Al at the Si position next to Mg at the Si position in 4H-SiC (4H polytype, charge -1, spin 1, on the hexagonal site of Si and the quasi-cubic site of Si, about Cs symmetry, nucleus: C with 3 Si at 1.86 to 1.87 Å and 1 Mg at 2.15 Å, 3.55 Å from the atom with the most spin) was studied in DD-PBE0 on HSE06 geometries, where its isotropic ¹³C hyperfine coupling constant equals 18.2 MHz, its dipolar ¹³C hyperfine coupling constant T (A∥ = a_iso + 2T) equals 22.3 MHz and its atomic spin population (Voronoi partitioning) equals 0.468 electrons.
Li on a lattice site in diamond (C) (charge -1, spin 1, about Cs symmetry, nucleus: C with 3 C at 1.49 Å and 1 Li at 1.81 Å, with the most spin, mean of 2 alike) was studied in HSE06, where its isotropic ¹³C hyperfine coupling constant equals 65.5 MHz, its dipolar ¹³C hyperfine coupling constant T (A∥ = a_iso + 2T) equals 28.0 MHz, its atomic spin population (Voronoi partitioning) equals 0.462 electrons, its atomic s spin population ρ_s (PAW sphere) equals 0.028 electrons and its PAW-sphere p spin population of the atom equals 0.301 electrons.